Simulation summary

RbO₂Cl [Cmcm] by r2SCAN => unit-cell parameter a 6.349 angstrom, cell parameter along the b axis 6.463 angstrom, unit-cell parameter c 7.814 angstrom, D_calc 3.168 g cm⁻³, ⟨d_NN⟩ 1.918 angstrom, min. O–1NN distance 1.573 angstrom
TiNb₂Mo₅ [I4/mmm] by r2SCAN => unit-cell parameter a 6.366 angstrom, unit-cell parameter c 6.366 angstrom, D_calc 9.184 g cm⁻³, ⟨d_NN⟩ 2.757 angstrom
AlB₂N₃ [Cm], at 10 GPa by r2SCAN+rVV10 => unit-cell parameter a 5.557 angstrom, cell parameter along the b axis 2.607 angstrom, unit-cell parameter c 6.849 angstrom, D_calc 3.075 g cm⁻³, ⟨d_NN⟩ 1.522 angstrom, min. B–1NN distance 1.462 angstrom
Fe4SbAs [Imma] by r2SCAN => unit-cell parameter a 5.569 angstrom, cell parameter along the b axis 5.570 angstrom, unit-cell parameter c 11.82 angstrom, D_calc 7.614 g cm⁻³, ⟨d_NN⟩ 2.507 angstrom
TiPtS₂Se₂ [P3̄m1], at 6 GPa by r2SCAN+D3(BJ) => unit-cell parameter a 3.492 angstrom, unit-cell parameter c 10.28 angstrom, D_calc 7.112 g cm⁻³, ⟨d_NN⟩ 2.441 angstrom
MgZnSeTe [R3m], +0.8% biaxial strain in the (0001) plane by r2SCAN => unit-cell parameter a 4.309 angstrom, unit-cell parameter c 20.78 angstrom, D_calc 4.415 g cm⁻³, ⟨d_NN⟩ 2.546 angstrom, min. Mg–1NN distance 2.596 angstrom, maximum distance from Mg to its first-shell neighbors 2.813 angstrom
ScBiS₃ [R3c], -1.6% uniaxial strain along [1-100] by HSE06 => unit-cell parameter a 6.757 angstrom, unit-cell parameter c 17.89 angstrom, D_calc 4.877 g cm⁻³, ⟨d_NN⟩ 2.584 angstrom, min. Sc–1NN distance 2.542 angstrom, maximum distance from Sc to its first-shell neighbors 2.635 angstrom
InAl2N3 [P3m1], -2% uniaxial strain along [0001] by r2SCAN => unit-cell parameter a 3.241 angstrom, unit-cell parameter c 7.864 angstrom, D_calc 4.894 g cm⁻³, ⟨d_NN⟩ 1.904 angstrom, min. N–1NN distance 1.836 angstrom, maximum distance from N to its first-shell neighbors 2.155 angstrom